* isolated Ne⁰–Zn⁰ atom pair, lowest state found, V(r)/(Z_1Z_2e²/4πε_0r): scalar-relativistic r²SCAN (remark: not checked against measurements) screening function φ(1.6 Å) 0.00125, screening function φ(1.8 Å) 0.000702, screening function φ(2 Å) 0.000413, screening function φ(2.2 Å) 0.000247, screening function φ(2.4 Å) 0.000146, screening function φ(2.6 Å) 8.45e-05
* amorphous In-Ga-Zn-O (In:Ga:Zn = 1:1:2), O atom (bonded to 1 Ga and 2 Zn; 2.79 Å from the defect) at an O vacancy (charge 0; the missing O was bonded to 2 In and 2 Zn; nearest metals Zn at 1.7 Å, In at 1.7 Å, In at 2.3 Å, Zn at 3.0 Å and Ga at 3.5 Å): r2SCAN meta-GGA (remark: not checked against measurements; a learned potential made the glass; the structure isn't a minimum in HSE06; with the core hole its sign may differ) initial-state chemical shift of the O 1s binding energy from its mean in the defect-free film -0.60 eV, O 1s binding energy shift in the initial-state approximation, relative to the same atom without the defect -0.02 eV
* an isolated pair of neutral Ne and Sc atoms, lowest electronic state found, relative to the separate atoms: scalar-relativistic Hartree-Fock (remark: not checked against measurements) pair potential V(r) at r = 0.4 Å 971.8 eV, pair potential V(r) at r = 0.45 Å 715.9 eV, pair potential V(r) at r = 0.5 Å 522.1 eV, pair potential V(r) at r = 0.6 Å 287.0 eV, pair potential V(r) at r = 0.7 Å 169.3 eV, pair potential V(r) at r = 0.8 Å 106.9 eV
* elementary step SiF$_3$* + * → SiF$_2$* + F* on tetragonal WSi$_2$(112) with Si termination: r²SCAN+rVV10//rev-vdW-DF2 (remark: the same calculation in rev-vdW-DF2 missed its lab check; the saddle has no imaginary mode on a rigid slab) activation energy (E$_a$) relative to the adsorbed reactant state 0.38 eV
* trimethylsilyl-passivated SiO$_2$ (101) surface (α-cristobalite model) with 2.4 ≡Si-O-SiMe3 and 2.4 OH per nm², etch step (*O)Si(CH3)3 + COF2(g) → (*O)SiF(CH3)2 + CH3(COF)(g) (COF2 replacing CH3), 1.63 nm² supercell: ωB97M-V//r²SCAN+rVV10 with a CCSD(T) cluster correction (remark: not checked against measurements) energy of adsorption before the reaction step (negative if bound) -0.36 eV, energy change of reaction, separated reactants to products after desorption -2.01 eV, energy of the adsorbed products relative to the separated reactants, before desorption -2.65 eV
* entrance-channel complex of the gas-phase TiBr$_4$ + CH$_3$ → TiBr$_3$ + CH$_3$Br abstraction, multiplicity: doublet: r²SCAN-D4//ωB97X-D3(BJ) (remark: not checked against measurements) enthalpy minus the summed enthalpies of the isolated reactants, all at 298 K -0.7 kJ/mol
* a-Al$_2$O$_3$ slab with 7.2 surface OH per nm², reaction O-H* + MoO2Cl2 → O-MoO2Cl* + HCl at a full inhibitor layer of CF3C2H4SH (bound by CF3C2H4SH + OH* → C3H4SF3* + H2O; 2.7 per nm²), A = 1.11 nm², P = 10 Pa: transition-state theory on ωB97M-V//r²SCAN+rVV10 (remark: not checked against measurements; an unconfirmed saddle; one patch of a glass that a learned potential made; the slab has a lower form; with estimated vibrations) log10[k(400 °C)/s⁻¹] for the adsorbed precursor state reacting 3.2
* gaseous La(iPrCp)3, name: tris(isopropylcyclopentadienyl)lanthanum: binary-encounter-Bethe (BEB) theory on Hartree-Fock orbitals with an ωB97M-V threshold (remark: not checked against measurements; its ionization threshold is unsure; Hartree-Fock's electronic state may differ from DFT's) maximum total electron-impact ionization cross section 60.3 Å², incident electron energy at maximum ionization cross section 74 eV
* RuSi (space group Pm-3m): RPBE (remark: not checked against measurements) E$_f$(Schottky) per formula unit, defects at infinite separation 1.32 eV, antisite defect pair formation energy in the dilute limit, without binding energy 6.89 eV, E$_{FP}$(Ru) for a non-interacting vacancy and interstitial 8.10 eV, E$_{FP}$(Si) for a non-interacting vacancy and interstitial 6.34 eV
* pristine NiSi(010) in the Pnma setting with b as the smallest lattice parameter, surface Si atom (bonded to 4 Ni and Si, and to O of the adsorbate; 0.1 Å above the adsorbate-free surface's top heavy atom) beside intact adsorbed CO2, adsorption density 0.89 nm⁻²: PBEsol ΔSCF on r²SCAN+rVV10 geometries (remark: its lab check passed, but had no case like this; the thin slab distorts; the surface is metastable, as it has a lower form) E$_B$(Si 2p3/2) (E$_F$ = 0, calibrated to one experimental line) 100.06 eV, Si 2p3/2 BE shift from the substrate signal 0.29 eV
* AlCl2⁻ formation through loss of neutral SiH3O in DEA to gaseous AlCl2(OSiH3): B2GP-PLYP-D3(BJ)//ωB97X-D3(BJ) (remark: not checked against measurements) E$_{th}$ (thermochemical, 0 K) 3.51 eV
* amorphous HfO2 with 6.7 OH per nm², reaction [C2F3O2]* + HfCl4 → Cl* + [C2F3O2]HfCl3* at a full inhibitor layer of CF3COOH (bound by CF3COOH + OH* → C2O2F3* + H2O; 4.2 per nm²), less one molecule per cell,, 1.19 nm² cell: HSE06-D3(BJ)//r²SCAN+rVV10 (remark: not checked against measurements; one patch of a glass that a learned potential made) energy change of reaction from isolated reactants to adsorbed products -0.50 eV